First-principles data

Within HSE, a neutral Ni-on-Fe antisite (next to 2 Co, 4 Fe, 5 Ni and 1 Pd) in Fe6Co2PdNi3 (space group P2/m) (24-atom cell) is found to have an electronic DOS in a window of about ±0.4 eV centered on the Fermi energy of 0.365 states/eV per atom, a spin polarisation in the vicinity of the Fermi level of -46.93 %, a net spin magnetisation per cell of 46.56 μB and a maximum spin magnetic moment on a single atom of 3.329 μB. Within rev-vdW-DF2, a 2D form of HfSSe (space group #11) (1-layer) is found to have an IP of 5.9 eV. Within BEEF-vdW, ScHfIr₂ (100) (space group #139) (film thickness 4.4 Å) is found to have an electronic DOS in a window of about ±0.2 eV centered on the Fermi energy of 0.636 states/eV per atom. A Cl substitutional on S (site 2 of 5) in a sheet of ZrSn₄S₁₀ (1/20 substitution) was studied in optB88-vdW (remark: doubtful), where its WF equals 5.7 eV. Within r²SCAN, a neutral Au vacancy in Ti₃AuN₂ (space group #194) (48 atoms per supercell, pure elements as reference) is found to have an E_f of 2.0 eV. A neutral As vacancy (site 3 of 3) in La₂RuPt₃As₄ (space group #115) (calculated in a cell of 30 atoms) was studied in GGA-PBEsol, where its electronic DOS in a window of about ±0.4 eV centered on the Fermi energy equals 0.552 states/eV per atom. Within rVV10, Ta3VS10 (space group Pm) is found to have a maximum zone-centre phonon frequency ω_max of the modelled cell of 589.2 cm⁻¹. Within SOGGA, Cu2HfS3 (space group P21/m) (remark: doubtful: it includes the strain energy of another functional's geometry) is found to have a formation enthalpy of -0.9 eV atom⁻¹. An Au substitutional on Zn (8-fold site) in Ca₄Zn₃Sn (space group #166) (1/12 substitution) was studied in MS-B86bl, where its electronic DOS in a window of about ±0.4 eV centered on the Fermi energy equals 0.577 states/eV per atom. MgCuP (space group #216) was studied in GGA-PBEsol (remark: without LO-TO splitting), where its highest optical phonon frequency at Γ equals 334 cm⁻¹. Within r²SCAN, a neutral Ge interstitial in GeSi₂ (space group #53) (calculated in a cell of 24 atoms) is found to have a maximum change in position of a host atom of 1.485 Å. Pd₃Au₃Ag₃InSn₅ (space group #146) was studied in PET-OMat-S (machine-learned potential) (remark: doubtful: the cell and its end members may not have kept one structure), where its mixing enthalpy with respect to P3m1 PdAuAgSn₂ and P3m1 PdAuAgIn₂ equals 1.716 meV/atom. Within r²SCAN, a neutral Al-on-P antisite (site 1 of 3) in Ga6Al2P3As5 (space group Pm) (32-atom cell, from the pure elements) (remark: doubtful) is found to have an E_f of 2.9 eV. Within GGA-PBEsol, a Pb substitutional on In in MgPt₂In (space group #123) (1/8 substitution) is found to have a substitution energy E_sub of 1.3 eV. Within HISS, Sc₂BiS (space group #166) is found to have a computed electronic band gap of 0.0 eV. Within PET-OMat-S (machine-learned potential), Ca₄PbTe₅ (100) (space group #139) (film thickness 9.0 Å) is found to have a surface formation energy of 0.5 J/m². NbCo₃Ni₃Al (space group #38) was studied in GGA-PBEsol, where its electronic DOS in a window of about ±0.4 eV centered on the Fermi energy equals 1.037 states/eV per atom, its spin polarisation in the vicinity of the Fermi level equals -33.02 % and its maximum spin magnetic moment on a single atom equals 0.837 μB. A Mo substitutional on Ta in TaPt₉Cu₂ (space group #123) (1/4 substitution) was studied in N12, where its electronic DOS in a window of about ±0.4 eV centered on the Fermi energy equals 0.889 states/eV per atom. La2Ni2Au (space group Cmmm) was studied in BEEF-vdW, where its electronic DOS in a window of about ±0.4 eV centered on the Fermi energy equals 0.793 states/eV per atom. Within HSE, a neutral Ba vacancy (10-fold site) in Ba₃InS₄Cl (space group #140) (calculated in a cell of 36 atoms) is found to have a net spin magnetisation per cell of 2 μB and a maximum spin magnetic moment on a single atom of 0.213 μB. Within HSE, CsGeSbBr₆ (112̄0) (space group #149) (film thickness 7.2 Å) is found to have a computed electronic band gap of 3.6 eV. A neutral Ti vacancy (site 2 of 2) in Ti₃VO₈ (space group #71) (calculated in a cell of 36 atoms) was studied in r²SCAN, where its electronic DOS in a window of about ±0.4 eV centered on the Fermi energy equals 0.265 states/eV per atom, its net spin magnetisation per cell equals 0.001 μB and its maximum spin magnetic moment on a single atom equals 0.000 μB. Mg₄RhNi (space group #97) was studied in GGA-PBEsol, where its bulk modulus B0 equals 68 GPa. Within BEEF-vdW, RhCoNiAl₃ (space group #99) (remark: doubtful: it includes the strain energy of another functional's geometry) is found to have a formation enthalpy of -0.8 eV atom⁻¹.